Computed values

Task: estimate the MGGAC result for a nanosheet of AsSeCl [P21/m, #11] (2-layer stack).
Answer: E_vac − E_VBM 6.46 eV

Q: What does DFT-r2SCAN give for a (110) film of TiTe4 (about 14 Å thick, with Se for the outermost Te)?
A: The D(E) averaged from about 0.2 eV below to about 0.2 eV above EF is 0.296 states/eV per atom.

Task: estimate the RS-DDH result for PdGeSe3 [C2/m].
Answer: calculated largest Eg near the Fermi energy 1.490 eV and calculated E_LUMO − E_HOMO 1.490 eV

Q: What does PET-OMat-S (machine-learned potential) give for a lead-on-indium substitution in Zr2AgIn [I4/mmm, #139] (1 in every 8 substituted)?
A: The substitutional energy is 0.22 eV.

Q: What does DFT-HSE06 give for an arsenic-on-silicon substitution in MgLaPdSi2 [I-4m2, #119] (1 in every 10 substituted)?
A: The substitutional energy is -0.70 eV.

Task: estimate the DFT-HSE06 result for SnSO [Imma].
Answer: volume per atom 18.5 Å³/atom

Task: estimate the PET-OMAD-S (machine-learned potential) result for SrPtWO6 [P312, #149].
Answer: volume per atom 14.0 Å³/atom

Task: estimate the r2SCAN+D3(BJ)-ATM result for the (110) surface of Mg2NbPd3 [P4/mmm] (4.1 Å film).
Answer: surface energy per unit area 1.80 J/m²

Q: What does DFT-PBEsol give for a zinc-on-aluminum substitution in Sr3Ga2Al2 [C2/m, #12] (1 in every 8 substituted)?
A: The D(E) averaged from about 0.4 eV below to about 0.4 eV above EF is 0.691 states/eV per atom.

Task: estimate the DFT-r2SCAN result for PbZnTe2 [P3m1] (remark: doubtful: it includes the strain energy of another functional's geometry).
Answer: E_form -0.35 eV/atom

Q: What does mBEEF give for a magnesium-on-germanium substitution in GeS2 (germanium(IV) sulfide) [P42/nmc, #137] (1 in every 8 substituted) (remark: doubtful: it includes the strain energy of another functional's geometry)?
A: The substitutional energy is 0.24 eV.

Q: What does DFT-r2SCAN give for Zr3IrGa5 (10-10) [P-62m, #189] (slab thickness = 11.5 Å)?
A: The D(E) averaged from about 0.2 eV below to about 0.2 eV above EF is 0.241 states/eV per atom.

Task: estimate the DFT-PBEsol result for a copper-on-cobalt substitution in CsCoCl3 (cesium trichlorocobaltate(II)) [P63/mmc, #194] (doped with 25% copper).
Answer: lattice constant a 7.111 Å, c-axis lattice parameter 5.814 Å, mean dopant-site bond length (CN = 6) 2.444 Å and change in cell volume per atom 0.332 %

Q: What does AM05 give for a silver-on-platinum substitution (site 3 of 5) in Pt12Ni3Cu [P4/mmm, #123] (doped with 8.33% silver) (remark: doubtful)?
A: The total spin moment per cell is 3.129 μB.

Task: estimate the mBEEF result for a neutral vacant aluminum site (site 3 of 5) in ordered AlP0.8Sb0.2 [Cm, #8] (50 atoms per supercell).
Answer: calculated largest Eg near the Fermi energy 0.584 eV and calculated E_LUMO − E_HOMO 0.584 eV

Q: What does DFT-PBEsol give for ordered CaZnSi0.5Ge0.5 (11-20) [P-6m2, #187] (slab thickness = 4.2 Å)?
A: The D(E) averaged from about 0.2 eV below to about 0.2 eV above EF is 0.253 states/eV per atom.

Q: What does DFT-r2SCAN give for YRhIn (10-10) [P-62m, #189] (slab thickness = 19.2 Å)?
A: The work function is 3.26 eV.

Task: estimate the DFT-r2SCAN result for a sulfur-on-bromine substitution (site 1 of 2) in Na2PbMnBr6 [R3, #146] (1 in every 18 substituted).
Answer: total spin moment per cell 14 μB and highest spin magnetic moment among all atomic sites 4.606 μB

Task: estimate the DFT-r2SCAN result for the (10-10) surface of Y3PdAl5 [P-62m] (12.1 Å film).
Answer: D(E) averaged from about 0.2 eV below to about 0.2 eV above EF 0.632 states/eV per atom

Q: What does DFT-r2SCAN give for ordered Ga0.25Al0.75N [P-4m2, #115]?
A: The lattice constant a is 3.115 Å and the c-axis lattice parameter is 8.789 Å.

Q: What does PET-OMat-S (machine-learned potential) give for CoPtCu [I4mm]?
A: The K0 is 180 GPa.

Task: estimate the DD-r2SCANH result for V substituting for Ti (site 1 of 2) in Ti3Pt3GeSi2 [Imm2] (1 in 12).
Answer: calculated E_LUMO − E_HOMO 0.464 eV, total spin moment per cell 1 μB and highest spin magnetic moment among all atomic sites 1.338 μB

Task: estimate the DFT-r2SCAN result for a film with its surfaces parallel to the (10-10) planes of MgCd3Zn2S6 (t_film ≈ 12 Å, surface ∥ parent {11-20}_hex, Te replacing the outermost S).
Answer: E_vac − E_VBM 6.20 eV

Q: What does DFT-PBEsol give for a film with its surfaces parallel to the (100) planes of ordered Cs0.6Rb0.4I (around 8 Å thick, {211} surface in the parent cubic setting, substitutional K on the outermost Cs sites)?
A: The average nearest-neighbor distance is 3.370 Å, the geometric thickness (center to center of the outermost atoms) is 5.459 Å and the distance from a substituent to the closest unsubstituted atom of the slab is 3.264 Å.